First-principles data

Formula & System & Functional & Remark & d$_{min}$(Cl–Mo), adsorbate Cl to surface Mo [angstrom] \\
\hline
Cl adatom on N(CH$_{3}$)$_{2}$-precovered, Si-terminated Mo$_{3}$Si(110) (3.7 N(CH$_{3}$)$_{2}$ per nm²) & slab cell with a surface area of 1.35 nm² & rev-vdW-DF2 & the layer rearranges into a higher form than its reference, and a lower one may exist; the search may have missed a lower arrangement of the layer & 2.47 \\